Calculated properties

1. β-Al0.25In0.25Ga1.5O3/β-Al1.5In0.25Ga0.25O3 grown on β-Al0.25In0.25Ga1.5O3(010): a dielectric-dependent hybrid+SOC (remark: this method failed a lab check: barrier for holes) hole barrier from the first layer into the second 0.196 eV